Q: What does HSE06 on r2SCAN geometries give for a Ga atom (with a share of the trapped electrons; neighbours O at 1.90, 1.92 and 2.12 Å; nearest metal Zn at 2.34 Å; 1.74 Å from the defect) at an O vacancy (charge 0; the missing O was bonded to 1 In, 1 Ga and 2 Zn; nearest metals Ga at 1.7 Å, Zn at 2.0 Å, In at 2.4 Å, Zn at 2.5 Å and Ga at 3.2 Å) in amorphous In-Ga-Zn-O (In:Ga:Zn = 3:2:1) (remark: such values missed their lab check; a learned potential made the glass)?
A: The ⁷¹Ga QCC (C_Q) is 31.3 MHz and the asymmetry parameter of the nuclear quadrupole interaction is 0.52.

Task: estimate the DFT (r2SCAN) result for a Ga atom (bonded to 5 O; 3.91 Å from the defect) at an O vacancy with one H 2.0 Å away (charge -1; as H on metal; the missing O was bonded to 1 In and 2 Ga; the metals nearest to the vacant site are In at 1.5 Å, Ga at 2.0 Å, Ga at 2.6 Å, Zn at 3.3 Å and Ga at 3.4 Å) in amorphous In-Ga-Zn-O (In:Ga:Zn = 2:3:1) (remark: such values missed their lab check; a learned potential made the glass; it may ionize in a larger cell; metals trap two of the electrons, and in HSE06 such forms are almost never as stable as charge +1).
Answer: ⁷¹Ga QCC (C_Q) 17.3 MHz and asymmetry parameter of the nuclear quadrupole interaction 0.27

Q: What does r2SCAN with semicore states give for a Ga atom (bonded to 6 O at 1.92 to 2.18 Å) in amorphous Ga2O3 (a-Ga2O3) (pristine, quenched model 8) (remark: such values missed their lab check; a learned potential made the glass)?
A: The ⁷¹Ga QCC (C_Q) is 23.5 MHz.

Q: What does LAK on r2SCAN geometries give for a Ga atom (bonded to 4 O; 3.10 Å from the defect) at an O vacancy (charge +2; the missing O was bonded to 1 Ga and 2 Zn; nearest metals Zn at 1.8 Å, Ga at 1.9 Å, Zn at 2.2 Å, Ga at 3.1 Å and Zn at 3.4 Å) in amorphous Ga-Zn oxide (Ga:Zn = 1:2) (remark: such values missed their lab check; a learned potential made the glass; includes a lasting rearrangement of the glass; the sign means little, as η is near 1)?
A: The ⁷¹Ga QCC (C_Q) is 15.3 MHz.

Q: What does LAK on r2SCAN geometries give for a Ga atom (bonded to 4 O; 4.00 Å from the defect) at an O vacancy holding two H (charge 0; as two H on metals; the missing O was bonded to 2 Ga and 2 Zn; nearest metals Ga at 2.2 Å, Ga at 2.4 Å, Zn at 2.5 Å, Zn at 2.6 Å and Ga at 3.6 Å) in amorphous Ga-Zn-O with Ga:Zn = 2:1 (remark: such values missed their lab check; a learned potential made the glass; the sign means little, as η is near 1)?
A: The ⁷¹Ga QCC (C_Q) is 11.4 MHz.

Task: estimate the LAK on r2SCAN geometries result for a Ga atom (bonded to 4 O at 1.80 to 1.84 Å) in amorphous In-Ga-Zn-O (In:Ga:Zn = 1:1:4) (pristine, quenched model 5) (remark: such values missed their lab check; a learned potential made the glass).
Answer: ⁷¹Ga QCC (C_Q) -12.1 MHz

Task: estimate the r2SCAN with semicore states result for a Ga atom (bonded to 5 O at 1.87 to 2.09 Å) in amorphous In-Ga-Zn oxide (In:Ga:Zn = 1:4:1) (defect-free, quenched sample 5) (remark: such values missed their lab check; a learned potential made the glass).
Answer: ⁷¹Ga QCC (C_Q) -27.6 MHz

Task: estimate the HSE06 on r2SCAN geometries result for a Ga atom (bonded to 4 O; to 5 O without the defect; 2.11 Å from the defect) at an O vacancy (charge 0; the missing O was bonded to 3 Ga; nearest metals Ga at 1.6 Å, Ga at 2.0 Å, Ga at 2.1 Å, In at 3.3 Å and Ga at 3.4 Å) in amorphous In-Ga-O with In:Ga = 1:2 (remark: such values missed their lab check; a learned potential made the glass; includes a lasting rearrangement of the glass).
Answer: ⁷¹Ga QCC (C_Q) -24.4 MHz